{"formula": "Zr2TiMoSi8", "sg": "P2", "case": "+2% uniaxial strain along [100], other dimensions held", "xc": "PBE", "calculated band gap [eV]": 0.00}
{"formula": "BaSrSnTiO₆", "sg": "F-43m", "case": "at 5 GPa", "xc": "optB88-vdW", "volume [Å³/atom]": 13.1}
{"formula": "Mn₂ZrTiO₆", "sg": "R3", "xc": "SevenNet-0 (machine-learned potential)", "lowest optical phonon at the zone centre (negative if imaginary) [cm⁻¹]": 131.5}
{"formula": "Cu₂BrI", "sg": "P3m1", "xc": "SevenNet-0 (machine-learned potential)", "formation energy [eV/atom]": -0.29}
{"formula": "HgZnCl4", "case": "sheet", "xc": "HSE06", "calculated smallest direct gap [eV]": 3.798}
{"formula": "Ni₂NBr", "sg": "P3m1", "case": "at 20 GPa", "xc": "PBEsol", "volume [Å³/atom]": 12.1}
{"formula": "Hf₂Ti₃N₅", "sg": "Immm", "case": "+1.6% biaxial strain in the (001) plane", "xc": "r2SCAN", "lattice constant a [Å]": 3.139, "lattice constant b [Å]": 4.442, "lattice constant c [Å]": 15.26, "density [g/cm³]": 8.909, "mean distance to the nearest neighbour [Å]": 2.164, "shortest distance from Hf to its first shell of neighbours [Å]": 2.179}
{"formula": "Li₂NbTaSe₆", "sg": "R-3", "xc": "PBE", "volume [Å³/atom]": 22.2}
{"formula": "AgInAsCl", "sg": "I2₁2₁2₁", "case": "-1% biaxial strain in the (001) plane", "xc": "PBEsol", "longest distance from Cl to its first shell of neighbours [Å]": 2.788}
{"formula": "Mo₁₂Pt₂AgAl", "sg": "P2/m", "case": "-2% biaxial strain in the (010) plane", "xc": "PBE", "volume [Å³/atom]": 15.3}
{"formula": "In2GaSb3", "sg": "Imm2", "xc": "PBEsol", "density [g/cm³]": 5.662, "mean distance to the nearest neighbour [Å]": 2.707, "lattice constant a [Å]": 4.507, "lattice constant b [Å]": 13.53, "lattice constant c [Å]": 6.393, "mean distance from the Ga site to its 4 nearest neighbours [Å]": 2.667}
{"formula": "rock-salt thulium arsenide", "sg": "Fm-3m", "xc": "r2SCAN+D4", "net magnetic moment [μB/atom]": 0.89}
{"formula": "chalcopyrite ZnGeSb₂", "xc": "PET-OMAD-S (machine-learned potential)", "lowest optical phonon at the zone centre (negative if imaginary) [cm⁻¹]": 50.40}
{"formula": "HfZrTiSiO₈", "sg": "P2", "case": "-1% biaxial strain in the (100) plane", "xc": "PBEsol", "volume [Å³/atom]": 11.8}
{"formula": "Cr₃PtSeTe₃", "sg": "P3m1", "xc": "PBEsol", "net magnetic moment [μB/atom]": 1.21}
{"formula": "BaPbHf2O6", "sg": "P4/mmm", "xc": "PBEsol", "shear modulus (Hill average) [GPa]": 95.54, "Young's modulus (Hill average) [GPa]": 242.0, "elastic constant C11 [GPa]": 340.0, "elastic constant C12 [GPa]": 90.75, "elastic constant C13 [GPa]": 86.96}
{"formula": "CsCl-type lithium auride", "sg": "Pm-3m", "xc": "AM05", "density of states within about 0.2 eV of the Fermi level [states/eV per atom]": 0.244, "mean Fermi velocity [10⁵ m/s]": 11.31}
{"formula": "GeO2", "sg": "P6222", "case": "at 6 GPa", "xc": "HSEsol", "calculated band gap [eV]": 5.67, "lab value": "GeO2 (rutile, P42/mnm) at ambient pressure: band gap = 4.68 eV"}
{"formula": "HfSnSi₂O₈", "sg": "I-4m2", "case": "on the lattice of HfGeSi2O8", "xc": "PBE", "mean distance to the nearest neighbour [Å]": 1.705, "mean distance from the Sn site to its 8 nearest neighbours [Å]": 2.170}
{"formula": "Li₃As₂SbO₆", "sg": "C2/m", "xc": "PBE", "calculated smallest direct gap [eV]": 0.698}
{"formula": "SnHfO₄", "sg": "Cmmm", "xc": "LDA", "calculated smallest direct gap [eV]": 2.469}
{"formula": "cubic ruthenium diselenide", "xc": "PET-OMat-S (machine-learned potential)", "shear modulus (Hill average) [GPa]": 86.70, "Young's modulus (Hill average) [GPa]": 215.5, "elastic constant C11 [GPa]": 300.9, "elastic constant C12 [GPa]": 59.21, "elastic constant C44 [GPa]": 69.26, "Poisson's ratio (Hill average)": 0.243}
{"formula": "chromium disilicide (CrSi₂)", "sg": "P6₄22", "case": "+2.4% uniaxial strain along [0001], other dimensions held", "xc": "PBE", "mean electron effective mass [m_e]": 0.86, "lab value": "unstrained CrSi2 (C40, P6222): electron mass = 20.2 m_e (density-of-states)"}
{"formula": "LiAgP₂S₆", "sg": "C2", "case": "-1% biaxial strain in the (010) plane", "xc": "PBEsol", "remark": "doubtful", "hole mass (harmonic mean over directions) [m_e]": 0.942}